Formula & Space group & System & Functional & Remark & Spin density integrated over the atom's Voronoi cell [electrons] \\
\hline
α-quartz silica & P3$_{2}$21 & silver-for-silicon substitution, charge -2, spin 1/2, about C2 symmetry, nucleus: Si with 4 O at 1.59 to 1.62 Å, 6.23 Å from the atom with the most spin, mean of 2 alike & PBEsol on HSE06 geometries & - & 0.001 \\
silicon (Si) & - & substitutional tin atom complexed with interstitial fluorine, charge 0, spin 1/2, about Cs symmetry, nucleus: Si with 3 Si at 2.33 Å and 1 Sn at 2.51 Å, 2.51 Å from the atom with the most spin & r2SCAN on HSE06 geometries & this charge is never the stable one; probably depends on the cell's size & 0.043 \\
4H-SiC & P63mc & Mg on Si's site next to a vacancy of C, 4H polytype, charge -1, spin 1/2, on the hexagonal site of C and the quasi-cubic site of Si, about Cs symmetry, nucleus: Si with 3 C at 1.87 to 1.91 Å, 3.2 Å from the atom with the most spin, mean of 2 alike & DD-PBE0 on HSE06 geometries & - & 0.095 \\
monoclinic HfO2 & P21/c & Co on Hf's site, charge -2, spin 3/2, about C1 symmetry, nucleus: Hf with 7 O at 1.97 to 2.29 Å, 3.84 Å from the atom with the most spin & PBEsol on HSE06 geometries & - & 0.007 \\
β-silicon nitride & - & iron-for-silicon substitution, charge 0, spin 2, about Cs symmetry, nucleus: Si with 4 N at 1.73 to 1.74 Å, 3.02 Å from the atom with the most spin & DD-PBE0 on HSE06 geometries & the ground state is unsure & 0.007 \\
HfSiO4 & I41/amd & N on O's site, charge +2, spin 1/2, about C1 symmetry, nucleus: Si with 3 O at 1.59 to 1.60 Å and 1 N at 1.84 Å, 1.84 Å from the atom with the most spin & PBEsol on HSE06 geometries & a lower, rearranged state exists & 0.001 \\